crystal  space group  case  functional  cell length a [angstrom]  length of lattice vector c [angstrom]  ⟨d⟩ from the doped site to its 4 NNs [angstrom]  ΔV_atom/V_atom [%]
ordered Si0.5Ge0.5  I-4m2  C_Ge (next to 2 Ge and 2 Si), 1-in-15 doping, with -0.8% equibiaxial strain parallel to (001)  PBEsol  3.891  16.35  2.027  -2.702